First-principles data

At the hybrid DFT (HSE06) level, Gd3NbO7 (space group C2221) (at 10 GPa) shows a largest local spin magnetic moment μ_spin of 6.838 Bohr magnetons. At the LDA+U level, MnTcF6 (space group Fm-3m) (spins ferromagnetic) shows a largest local spin magnetic moment μ_spin of 4.214 Bohr magnetons.